{"formula": "NbCoAl", "sg": "I4mm", "case": "substitutional W impurity at the Nb site, 1 in every 9 substituted", "xc": "r2SCAN", "near-Fermi-level density of states (DOS, window half-width ≈ 0.4 eV) [states/eV per atom]": 0.623, "spin polarization ratio near the Fermi energy [%]": -19.57, "net magnetic moment of the simulation cell (spin only) [μB]": 11.24, "largest local spin magnetic moment μ_spin [μB]": 1.278}
{"formula": "SrPdP", "sg": "P2₁3", "xc": "PET-OMat-S (machine-learned potential)", "formation energy per atom [eV/atom]": -1.00}
{"formula": "Au₂In₆Sn (101̄0) surface", "sg": "P3̄m1", "case": "8.0 Å thick", "xc": "r2SCAN", "specific surface energy [J m⁻²]": 0.61}
{"formula": "BaSbAs₂", "sg": "C2/m", "case": "neutral H interstitial defect, 32-atom simulation cell, with respect to the elemental phases", "xc": "r²SCAN+SOC", "remark": "doubtful: it includes the strain energy of another functional's geometry", "defect formation energy [eV]": 0.97}
{"formula": "Hg₃SSe₂", "sg": "Cc", "case": "substitutional Zn impurity at the Hg site (site 3 of 3), 1 in every 18 substituted", "xc": "SG4", "remark": "doubtful: it includes the strain energy of another functional's geometry", "substitution energy E_sub [eV]": -0.86}
{"formula": "La2Lu2Co2Sn5", "sg": "Cm", "xc": "PBEsol", "volume [Å^3/atom]": 23.4}
{"formula": "Hf₂TiSiC₄ (112̄0) surface", "sg": "P3m1", "case": "8.5 Å thick", "xc": "r²SCAN+D3(BJ)+SOC", "conduction band minimum below the vacuum level [eV]": 2.71}
{"formula": "Y₂BiO₂", "sg": "I4/mmm", "case": "substitutional Re impurity at the Y site, 1 in every 10 substituted", "xc": "LDA", "near-Fermi-level density of states (DOS, window half-width ≈ 0.4 eV) [states/eV per atom]": 0.279, "spin polarization ratio near the Fermi energy [%]": -9.55, "net magnetic moment of the simulation cell (spin only) [μB]": 0.804, "largest local spin magnetic moment μ_spin [μB]": 0.606}
{"formula": "Pb₃SnSe₃Te", "sg": "Amm2", "case": "neutral Te-site vacancy, 32-atom simulation cell, with respect to the elemental phases", "xc": "HSE06", "remark": "doubtful: it includes the strain energy of another functional's geometry", "defect formation energy [eV]": 2.25}
{"formula": "Ag₂SnS₂Se (100) surface", "sg": "Cmc2₁", "case": "6.1 Å thick", "xc": "HSE06", "calculated lowest direct bandgap [eV]": 2.882}
{"formula": "Nb₁₄MoRh", "sg": "P4/mmm", "case": "substitutional Zr impurity at the Nb site (site 1 of 5), 1 in every 28 substituted", "xc": "r2SCAN", "substitution energy E_sub [eV]": 0.45}
{"formula": "Nb₃V₅ (010) surface", "sg": "Cmmm", "case": "11.1 Å thick", "xc": "HSE06", "near-Fermi-level density of states (DOS, window half-width ≈ 0.2 eV) [states/eV per atom]": 1.051}
{"formula": "Pr₂S₂Te", "sg": "I4/mmm", "xc": "PBEsol", "largest local spin magnetic moment μ_spin [μB]": 1.936}
{"formula": "Ti₄MoC₄ (100) surface", "sg": "I4/m", "case": "13.5 Å thick", "xc": "r²SCAN+SOC", "calculated energy gap [eV]": 0.00}
{"formula": "ScHfZnIn", "sg": "P4mm", "xc": "MACE-MPA-0 (machine-learned potential)", "B0 [GPa]": 85}
{"formula": "LaRuSi₂ (010) surface", "sg": "P2₁/m", "case": "6.1 Å thick", "xc": "r²SCAN+SOC", "near-Fermi-level density of states (DOS, window half-width ≈ 0.2 eV) [states/eV per atom]": 0.501}
{"formula": "W₂SnTe₃SSe₂", "case": "2D sheet", "xc": "r²SCAN+rVV10", "WF [eV]": 4.85}
{"formula": "Mn₂CoAl (110) surface", "sg": "P4mm", "case": "8.0 Å thick", "xc": "r2SCAN", "calculated energy gap [eV]": 0.00}
{"formula": "IrRhZnGa", "sg": "F-43m", "case": "Pd substituting for Ir, 12.5% Pd", "xc": "r2SCAN", "a [Å]": 6.000, "⟨d⟩ from the doped site to its 8 NNs [Å]": 2.620, "per-atom volume change ΔV/V0 [%]": 0.168}
{"formula": "MoPt₃", "sg": "P4/mmm", "case": "substitutional Mn impurity at the Mo site, 1 in every 9 substituted", "xc": "HSE06", "substitution energy E_sub [eV]": -0.44}
{"formula": "Ca₂MoO₅ (100) surface", "sg": "C2", "case": "8.6 Å thick", "xc": "HSE06", "valence band maximum below the vacuum level [eV]": 6.18}
{"formula": "trirutile NiTa₂O₆ (100) surface", "case": "7.1 Å thick", "xc": "r²SCAN+rVV10", "net magnetic moment μ [μB per atom]": 0.22}
{"formula": "Pb₂CdSeTe₂", "sg": "Imm2", "xc": "r2SCAN", "near-Fermi-level density of states (DOS, window half-width ≈ 0.2 eV) [states/eV per atom]": 0.026}
{"formula": "FeAl₃ (001) surface", "sg": "P4₂/mnm", "case": "6.3 Å thick", "xc": "r2SCAN", "average nearest-neighbor distance [Å]": 2.316, "z_max − z_min of the slab's atomic positions [Å]": 5.675, "minimum distance between any two atoms [Å]": 2.297}
{"formula": "Ru₄RhAl₅", "sg": "P4/m", "xc": "r2SCAN", "near-Fermi-level density of states (DOS, window half-width ≈ 0.2 eV) [states/eV per atom]": 0.658}
{"formula": "Ru₇CoAl₈", "sg": "Cmmm", "case": "substitutional Cu impurity at the Ru site (site 1 of 4), 1 in every 14 substituted", "xc": "r2SCAN", "near-Fermi-level density of states (DOS, window half-width ≈ 0.4 eV) [states/eV per atom]": 0.630}
{"formula": "Heusler TiCu₂Al", "case": "substitutional Sb impurity at the Cu site, 1 in every 16 substituted", "xc": "LDA", "remark": "doubtful: it includes the strain energy of another functional's geometry", "substitution energy E_sub [eV]": 2.33}
{"formula": "ordered Ga₀.₅Al₀.₅P₀.₅Sb₀.₅", "sg": "P3m1", "case": "neutral Al-site vacancy (next to 1 P and 3 Sb), 48-atom simulation cell, with respect to the elemental phases", "xc": "LDA", "remark": "doubtful: it includes the strain energy of another functional's geometry", "defect formation energy [eV]": 2.22}
{"formula": "Ca₂BN₂F", "sg": "Pnma", "case": "substitutional Ni impurity at the B site, 1 in every 8 substituted", "xc": "r²SCAN+rVV10", "net magnetic moment of the simulation cell (spin only) [μB]": 1, "largest local spin magnetic moment μ_spin [μB]": 0.581}
{"formula": "VNi", "sg": "Pnma", "case": "substitutional Co impurity at the Ni site (11-fold site), 1 in every 16 substituted", "xc": "PBEsol", "near-Fermi-level density of states (DOS, window half-width ≈ 0.4 eV) [states/eV per atom]": 1.024}
{"formula": "La₂Ni₂O₅", "sg": "C2/c", "case": "substitutional Se impurity at the O site (4-fold site), 1 in every 20 substituted", "xc": "PBEsol+DMFT", "largest paramagnetic-state d-shell local moment at long times [μB]": 1.796, "largest instantaneous d-shell moment m_inst [μB]": 1.868}
{"formula": "ZrRu6P4", "sg": "P-6m2", "case": "neutral Ru vacancy (11-fold site), 33-atom cell, from the pure elements", "xc": "rev-vdW-DF2", "remark": "doubtful: it includes the strain energy of another functional's geometry", "defect formation energy [eV]": 1.36}